First-principles data

When trigonal Cs2PtC2 (space group P-3m1) is calculated with DFT (PBEsol), the energy of formation is -0.05 eV per atom. When orthorhombic Si2CGe (space group Pmm2) (-2.25% axial strain in the [010] direction) is calculated with r2SCAN meta-GGA, the volume is 15.3 Å³ per atom.